Within ωB97M-V/SMD//B3LYP-D4 with 12 explicit outer waters and a learned potential's vibrations, the aqueous conversion of [Fe(C3H4N2)(OH)(H2O)4]⁺ (octahedral, quintet, ligand bound by 1 ring N, protonated at ring N) to [Fe(C3H4N2)(OH)(H2O)3]⁺ (trigonal bipyramidal, quintet, ligand bound by 1 ring N, protonated at ring N) (balanced by liquid water; ligand, in any protonation state: imidazole) (remark: not checked against measurements; unsure by about 10 kJ/mol) is found to have a standard Gibbs energy change at 25 °C of 9.0 kJ/mol.
the aqueous conversion of [MnF4(H2O)2]⁻ (octahedral, quintet) to [MnF4(H2O)]⁻ (square pyramidal, quintet) (balancing H2O in the liquid state) was studied in LC-ωPBE-D3(BJ)/SMD//B3LYP-D4 with no outer waters (remark: not checked against measurements), where its standard Gibbs energy change at 25 °C equals -1.5 kJ/mol.
the aqueous conversion of [SiO(H2SiO4)(H3SiO4)(OH)]²⁻ (tetrahedral, singlet, ligand bound by 2 O, protonated at O ×5) to [Si(H2SiO4)2(OH)2]²⁻ (tetrahedral, singlet, ligand bound by 2 O, protonated at O ×4) (balanced by liquid water; ligand, in any protonation state: silicate) was studied in ωB97M-V/SMD//B3LYP-D4 with 12 explicit outer waters and a learned potential's vibrations (remark: not checked against measurements; unsure by about 10 kJ/mol), where its standard Gibbs energy change at 25 °C equals 5.0 kJ/mol.
the aqueous conversion of [CoF(OH)(H2O)4]⁺ (octahedral, singlet) to [CoF(OH)(H2O)4]⁺ (octahedral, quintet) was studied in PBE0-D3(BJ)/SMD//B3LYP-D4 with no outer waters (remark: not checked against measurements), where its standard Gibbs energy change at 25 °C equals -35.5 kJ/mol.
Within ωB97M-V/SMD//B3LYP-D4 with no outer waters, the aqueous conversion of [MoO2(OH)2(H2O)] (distorted trigonal bipyramidal, singlet) to [MoO2(OH)2] (tetrahedral, singlet) (balancing H2O in the liquid state) (remark: not checked against measurements) is found to have a standard Gibbs energy change at 25 °C of -6.1 kJ/mol.
the aqueous conversion of [WO3F(OH)]²⁻ (distorted trigonal bipyramidal, singlet) to [WO3F(OH)(H2O)]²⁻ (octahedral, singlet) (balancing H2O in the liquid state) was studied in r2SCAN-D4/SMD//B3LYP-D4 with no outer waters (remark: not checked against measurements), where its standard Gibbs energy change at 25 °C equals 18.2 kJ/mol.
Within r2SCAN-D4/SMD//B3LYP-D4 with no outer waters, the aqueous conversion of [Co(C3H5NO2S)(H2O)3] (octahedral, quartet, ligand bound by 1 amine N, 1 carboxyl O and 1 thiol S) to [Co(C3H5NO2S)(H2O)2] (trigonal bipyramidal, quartet, ligand bound by 1 amine N, 1 carboxyl O and 1 thiol S) (balanced by liquid water; ligand, in any protonation state: L-cysteinate) (remark: not checked against measurements) is found to have a standard Gibbs energy change at 25 °C of 0.9 kJ/mol.
the aqueous conversion of [Co(C2H3O2)(H2O)5]⁺ (octahedral, quartet, ligand bound by 1 carboxyl O) to [Co(C2H3O2)(H2O)3]⁺ (trigonal bipyramidal, quartet, ligand bound by 2 carboxyl O) (balanced by liquid water; ligand, in any protonation state: acetate) was studied in PBE0-D3(BJ)/SMD//B3LYP-D4 with no outer waters (remark: not checked against measurements), where its standard Gibbs energy change at 25 °C equals 13.2 kJ/mol.
the aqueous conversion of [Cu(C6H5N3)(H2O)2]⁺ (trigonal planar, singlet, ligand bound by 1 ring N, protonated at ring N) to [Cu(C6H5N3)(H2O)3]⁺ (tetrahedral, singlet, ligand bound by 1 ring N, protonated at ring N) (balanced by liquid water; ligand, in any protonation state: benzotriazole) was studied in ωB97M-V/SMD//B3LYP-D4 with 12 explicit outer waters and a learned potential's vibrations (remark: not checked against measurements; unsure by about 10 kJ/mol), where its standard Gibbs energy change at 25 °C equals 5.0 kJ/mol.
Within ωB97M-V/SMD//B3LYP-D4 with no outer waters, the aqueous conversion of [Co(C4H13N3)(H2O)3]²⁺ (octahedral, quartet, ligand bound by 3 amine N) to [Co(C4H13N3)(H2O)3]²⁺ (octahedral, doublet, ligand bound by 3 amine N) (ligand, in any protonation state: diethylenetriamine) (remark: not checked against measurements) is found to have a standard Gibbs energy change at 25 °C of 28.9 kJ/mol.
the aqueous conversion of [Al(C3H2O4)(H2O)4]⁺ (octahedral, singlet, ligand bound by 2 carboxyl O) to [Al(C3H3O4)(OH)(H2O)4]⁺ (octahedral, singlet, ligand bound by 1 carboxyl O, protonated at carboxyl O) (balanced by liquid water; ligand, in any protonation state: malonate) was studied in r2SCAN-D4/SMD//B3LYP-D4 with no outer waters (remark: not checked against measurements), where its standard Gibbs energy change at 25 °C equals 29.5 kJ/mol.
the aqueous conversion of [La(OH)2(H2O)5]⁺ (distorted pentagonal bipyramidal, singlet) to [La(OH)2(H2O)3]⁺ (square pyramidal, singlet) (balancing H2O in the liquid state) was studied in PBE0-D3(BJ)/SMD//B3LYP-D4 with no outer waters (remark: not checked against measurements), where its standard Gibbs energy change at 25 °C equals -15.7 kJ/mol.